We ran r2SCAN meta-GGA on InGaTeO6 in P-31c and found that its electron Fröhlich parameter α_e is 1.21, its conduction-band polaron binding energy is 81 meV, its electron effective mass including polaronic renormalisation is 0.31 m0 and its average ħω_LO is 66 meV.